Calculated properties

BEEF-vdW on rev-vdW-DF2 geometries run on bare Ag(111), ordered monolayer of the thiol C11H22S (R-SH → RS* + ½ H2, R = undec-10-enyl), 5.56 molecules per nm², 2 per cell (remark: this kind of calculation missed its lab check; without the metal adatoms that real thiolates bind; such changes were mostly too negative) finished: work function shift ΔΦ on coating = -0.10 eV
r²SCAN+rVV10 on rev-vdW-DF2 geometries run on bare Ta(110) surface, ordered monolayer of the phosphonic acid C2H7O3P (R-PO(OH)2 → RPO3H* + ½ H2, R = ethyl), Γ = 4.35 molecules nm⁻², 1/cell (remark: this kind of calculation missed its lab check; such changes were mostly too negative) finished: work function shift ΔΦ on coating = -2.77 eV